1. (10-10)-oriented LaNiIn surface in P-62m, slab thickness = 19.2 Å: DFT-PBEsol work function φ 2.84 eV
2. YScInAl in P4mm, point defect Ga_In, 1 of 8 replaced: DFT (r2SCAN) lattice parameter a 3.556 Å, unit-cell parameter c 7.149 Å, doped-site bond distance d_avg, averaged over the 14 nearest neighbours 3.289 Å, change in average atomic volume -0.942 %